First-principles data

1. Pt7Cu on a GaN(000-1) substrate: DFT (r2SCAN) interface energy -0.05 J/m²
2. HfO2/largely disordered IrTi interface: DFT (r2SCAN) (remark: a learned potential made the glass; this method failed its lab check) effective work function 4.005 eV
3. YNi on GaN(000-1): r2SCAN with HSE06 band edges (remark: this method failed its lab check) electron barrier 0.52 eV, hole barrier 2.63 eV
4. amorphous La0.6Ta0.4O1.9 on monolayer MoS2: DFT (r2SCAN) (remark: a learned potential made the glass; this method failed its lab check) insulator density 6.863 g/cm³, insulator's optical permittivity 4.043
5. film of tetragonal TiAlN2(001) [rock salt (100)] on cubic SrTiO3(100): r2SCAN+rVV10 with HSE06 band edges (remark: this method failed a lab check: a barrier's change between two metals on one substrate) electron barrier 0.13 eV, hole barrier 3.20 eV
6. film of tetragonal TaAs(101) on trigonal InSiTe3(0001): r2SCAN+rVV10 with HSE06 band edges (remark: this method failed a lab check: a barrier's change between two metals on one substrate) electron barrier 0.16 eV, hole barrier 0.71 eV
7. R-3m PdCoO2(0001) on Pnna SnWO4(010): r2SCAN+rVV10 (remark: this method failed a lab check: work of separation) work of separation 1.74 J/m²
8. orthorhombic ZrGe2(021)/hexagonal PtSb(10-10): r2SCAN+rVV10 work of separation 1.10 J/m², shortest distance across 2.67 Å, contact potential 0.01 eV
9. PtTe2 monolayer supported on Mo(100): r2SCAN+rVV10 (remark: the sheet didn't stay whole) unrelaxed work of separation 2.861 J/m², spacing 2.135 Å, work function of the contact 3.911 eV, change of vacuum level on adding the sheet 0.770 eV
10. ZrO2/crystalline Y interface, interfacial oxygen 7 nm⁻²: r2SCAN with HSE06 band edges (remark: a learned potential made the glass; doubtful) hole barrier 4.442 eV
11. interface of Ba0.5Pb0.5Hf0.5Ti0.5O3 with SrHf0.5Ti0.5O3 (substrate: KTaO3(001)): a dielectric-dependent hybrid + spin-orbit coupling (remark: this method failed a lab check: barrier for electrons) electron barrier from the first layer into the second 0.380 eV
12. cubic HfN(100)/orthorhombic PtO2(110): r2SCAN+rVV10 shortest distance across 2.14 Å, interface dipole -5.11 eV